compound & symmetry & system & theory & remark & result \\
\hline
SrTl$_3$ & - & thin (111)-oriented layer, about 8 Å thick, with Ba for the outermost Sr & PBEsol & doubtful: the k-mesh, or the interpolation on it, may be too coarse & density of states within about 0.2 eV of the Fermi level 0.717 states/eV per atom \\
orthorhombic UWC$_2$ (010) & Pnma & 8.0 Å film & r2SCAN & - & density of states within about 0.2 eV of the Fermi level 1.288 states/eV per atom \\
AuAl2 & - & (311) film, about 13 Å thick, with Ga for the outermost Al & PBEsol & - & density of states within about 0.2 eV of the Fermi level 0.445 states/eV per atom \\
rhombohedral Nb$_4$VSn$_2$ & R$\bar{3}$m & - & PBEsol & - & density of states within about 0.2 eV of the Fermi level 0.751 states/eV per atom; spin polarisation near the Fermi level 29.60 %; shear modulus (Hill average) 67.05 GPa; Young's modulus (Hill average) 176.0 GPa; elastic constant C11 255.9 GPa; elastic constant C12 126.7 GPa \\